crystal  case  theory  remark  H_rel (298 K, separated reactants as zero) [kJ/mol]
product complex of the gas-phase silylation Ru(dmpd)2 + SiH4 → Ru(SiH3)(dmpd) + Hdmpd  singlet; Hdmpd: 2,4-dimethyl-1,3-pentadiene, dmpd: 2,4-dimethylpentadienyl  r2SCAN-D4//ωB97X-D3(BJ)  not checked against measurements  -74.1